Ir₅Ga₄Sn (space group I4mm, tetragonal)
functional: r2SCAN
net spin moment: 0.00 Bohr magnetons per atom

BaSrCu₄ (space group P6/mmm, hexagonal)
functional: r2SCAN
net spin moment: 0.00 Bohr magnetons per atom

NaBaSb (space group P4/nmm)
functional: r2SCAN+rVV10
net spin moment: 0.00 Bohr magnetons per atom

Sn₂WO₅ (space group C2/m, monoclinic)
functional: r2SCAN+rVV10
net spin moment: 0.00 Bohr magnetons per atom

GdBeB (space group P6̄m2, hexagonal)
functional: r2SCAN
net spin moment: 2.45 Bohr magnetons per atom

CaNd₂Pd₂ (space group C2/m, monoclinic)
functional: r2SCAN
remark: 4f moments left out
net spin moment: 0.00 Bohr magnetons per atom

TlGeBO₅ (space group C2/c, monoclinic)
functional: r2SCAN
net spin moment: 0.00 Bohr magnetons per atom

ReIrSi₃ (space group P4̄c2, tetragonal)
functional: r2SCAN
net spin moment: 0.00 Bohr magnetons per atom

TlTaF6 (space group R-3)
functional: r2SCAN
net spin moment: 0.00 Bohr magnetons per atom

Ta₂N₂Se (space group P3̄m1, trigonal)
functional: r2SCAN+rVV10
net spin moment: 0.00 Bohr magnetons per atom

double perovskite Sr₂InTaO₆
functional: r2SCAN
net spin moment: 0.00 Bohr magnetons per atom

MgCl₂ (space group I4̄2d, tetragonal)
functional: r2SCAN
net spin moment: 0.00 Bohr magnetons per atom